formula & symmetry & case & method & a-axis lattice constant [Å] & unit cell dimension b [Å] & cell parameter along the c axis [Å] & average distance from the impurity site to the 4 nearest atoms [Å] & relative variation of the volume per atom [%] \\
\hline
La3BiO3 & C2/m & S substituting for O (site 3 of 3), 8.33% S & DFT-HSE06 & 13.91 & 4.181 & 12.70 & 2.826 & 3.046 \\